Calculated properties

| compound | symmetry | case | theory | electron affinity (EA) [eV] | measured |
|---|---|---|---|---|---|
| LaTeSe2O | P4/nmm | (101) facet, slab thickness = 7.9 Å | r2SCAN-L | 3.93 | - |
| HMnCl3 | - | free-standing 2D crystal | GGA-PBEsol | 4.32 | - |
| WMo2S4Te2 | Cm | free-standing 2D crystal, thickness of 2 layers | HSE06+D3 | 3.66 | - |
| Mg2V2O7 | C2/m | (110) surface, 10.1 Å film | HSE | 4.02 | - |
| BeP2 | P41212 | (001) surface, 12.7 Å film | HSE | 3.79 | - |
| ordered In0.75Ga0.25As | P3m1 | (11-20) facet, slab thickness = 8.4 Å | rev-vdW-DF2 | 4.16 | - |
| α-vanadium pentoxide | - | (100) facet, slab thickness = 3.5 Å | LDA | 5.49 | V2O5 (Pmmn): electron affinity = 6.46 eV |
| Ba2H3I | P-3m1 | (11-20) facet, slab thickness = 11.1 Å | HLE16 | 1.38 | - |